DFT results

| compound | space group | functional | result |
|---|---|---|---|
| ordered ZrNI$_{0.5}$Cl$_{0.5}$ | R-3m | r²SCAN+rVV10, averaged at 300 K | mean hole mass 0.74 mₑ |
| Cu$_{2}$CdSiSe$_{4}$ | I-4 | r²SCAN, averaged at 300 K | mean hole mass 1.00 mₑ |
| CsCl-type MgO | - | a calculation of effective masses (r²SCAN on HSE06's structure, without spin-orbit coupling) | mean hole mass 1.12 mₑ; density-of-states mass of the electrons 0.31 mₑ; electron mass in the lightest direction 0.32 mₑ; electron mass in the heaviest direction 0.32 mₑ; electrons' distance to the next band at their edge 5.00 eV; density-of-states mass of the holes 3.79 mₑ |
| sodium lanthanum cadmium oxide NaLaCdO$_{3}$ | Imm2 | a calculation of effective masses (r²SCAN on HSE06's structure, without spin-orbit coupling) | mean hole mass 2.05 mₑ; density-of-states mass of the electrons 0.38 mₑ; electron mass in the lightest direction 0.34 mₑ; electron mass in the heaviest direction 0.42 mₑ; electrons' distance to the next band at their edge 2.39 eV; density-of-states mass of the holes 7.90 mₑ |
| silver niobium sulfide AgNbS$_{2}$ | P6$_{3}$/mmc | r²SCAN+rVV10, averaged at 300 K | mean hole mass 1.44 mₑ |
| Zn3Te2I2 | P-4m2 | r²SCAN+rVV10, averaged at 300 K | mean hole mass 0.77 mₑ |
| Sr$_{2}$GaSbO$_{6}$ | I4/m | a calculation of effective masses (r²SCAN on HSE06's structure, without spin-orbit coupling) | mean hole mass 1.75 mₑ; density-of-states mass of the electrons 0.30 mₑ; electron mass in the lightest direction 0.28 mₑ; electron mass in the heaviest direction 0.32 mₑ; electrons' distance to the next band at their edge 3.88 eV; density-of-states mass of the holes 6.96 mₑ |
| SbSeI | Pnma | a calculation of effective masses (r²SCAN on HSE06+D3's structure, without spin-orbit coupling) | mean hole mass 0.94 mₑ; density-of-states mass of the electrons 0.92 mₑ; electron mass in the lightest direction 0.20 mₑ; electron mass in the heaviest direction 0.83 mₑ; electrons' distance to the next band at their edge 0.19 eV; density-of-states mass of the holes 2.98 mₑ |
| copper scandium sulfide CuScS$_{2}$ | P3m1 | r²SCAN+D4, averaged at 300 K | mean hole mass 0.77 mₑ |
| thallium radium tantalum oxide TlRa$_{2}$TaO$_{6}$ | Fm-3m | r²SCAN, averaged at 300 K | mean hole mass 0.87 mₑ |
| cinnabar-type HgO | - | r²SCAN, averaged at 300 K | mean hole mass 2.21 mₑ |
| barium manganese antimonide BaMn$_{2}$Sb$_{2}$ | P-3m1 | r²SCAN, averaged at 300 K | mean hole mass 0.44 mₑ |
| ordered K$_{0.5}$Li$_{0.5}$AlSb | P-6m2 | r²SCAN+rVV10, averaged at 300 K | mean hole mass 0.36 mₑ |
| AgC$_{4}$N$_{3}$ | Ima2 | r²SCAN+D4, averaged at 300 K | mean hole mass 2.29 mₑ |
| BaCN$_{2}$ | R-3m | r²SCAN, averaged at 300 K | mean hole mass 1.346 mₑ |
| thallium indium sulfide TlInS$_{2}$ | I-42d | r²SCAN, averaged at 300 K | mean hole mass 0.90 mₑ |
| Sb$_{2}$(AsO$_{4}$)(PO$_{4}$) | P2$_{1}$/m | r²SCAN, averaged at 300 K | mean hole mass 1.18 mₑ |
| barium yttrium copper telluride BaYCuTe$_{3}$ | Cmcm | r²SCAN+rVV10, averaged at 300 K | mean hole mass 0.48 mₑ |
| potassium lead lanthanum selenide KPbLaSe$_{3}$ | Cmcm | r²SCAN, averaged at 300 K | mean hole mass 0.30 mₑ |
| lithium manganese bromide Li$_{2}$MnBr$_{4}$ | I-4 | r²SCAN+U, averaged at 300 K | mean hole mass 2.29 mₑ |
| Th$_{2}$WTeO$_{10}$ | P-1 | r²SCAN, averaged at 300 K | mean hole mass 3.00 mₑ |
| BaAl2O4 | P6322 | a calculation of effective masses (r²SCAN on HSE06's structure, without spin-orbit coupling) | mean hole mass 3.91 mₑ; density-of-states mass of the electrons 0.47 mₑ; electron mass in the lightest direction 0.46 mₑ; electron mass in the heaviest direction 0.51 mₑ; electrons' distance to the next band at their edge 1.59 eV; density-of-states mass of the holes 11.94 mₑ |
| TlLaCd3Se5 | R3m | r²SCAN+rVV10, averaged at 300 K | mean hole mass 0.79 mₑ |
| AgH2F3 | Immm | r²SCAN+D4, averaged at 300 K | mean hole mass 2.36 mₑ |
| LaFeAsO | P4/nmm | r²SCAN, averaged at 300 K | mean hole mass 0.81 mₑ |
| calcium magnesium telluride CaMg$_{3}$Te$_{4}$ | R-3m | r²SCAN+rVV10, averaged at 300 K | mean hole mass 0.52 mₑ |
| NaGeTaO$_{5}$ | C2/c | a calculation of effective masses (r²SCAN on HSE06's structure, without spin-orbit coupling) | mean hole mass 5.35 mₑ; density-of-states mass of the electrons 0.81 mₑ; electron mass in the lightest direction 0.59 mₑ; electron mass in the heaviest direction 1.19 mₑ; electrons' distance to the next band at their edge 0.55 eV; density-of-states mass of the holes 9.79 mₑ |
| Sn2SeS | Pmn21 | r²SCAN, averaged at 300 K | mean hole mass 0.32 mₑ |
| MgSnGeO5 | C2/c | a calculation of effective masses (r²SCAN on HSE06's structure, without spin-orbit coupling) | mean hole mass 3.91 mₑ; density-of-states mass of the electrons 0.32 mₑ; electron mass in the lightest direction 0.32 mₑ; electron mass in the heaviest direction 0.34 mₑ; electrons' distance to the next band at their edge 3.28 eV; density-of-states mass of the holes 8.33 mₑ |
| Mg2ZnTeO6 | R3 | a calculation of effective masses (r²SCAN on HSE06's structure, without spin-orbit coupling) | mean hole mass 3.25 mₑ; density-of-states mass of the electrons 0.38 mₑ; electron mass in the lightest direction 0.36 mₑ; electron mass in the heaviest direction 0.40 mₑ; electrons' distance to the next band at their edge 4.44 eV; density-of-states mass of the holes 5.39 mₑ |
| Ca3GeSe2S2 | Cm | r²SCAN, without spin-orbit coupling, averaged at 300 K | mean hole mass 0.25 mₑ |
| thallium indium iodide Tl$_{2}$InI$_{3}$ | Cmmm | r²SCAN+rVV10, averaged at 300 K | mean hole mass 0.42 mₑ |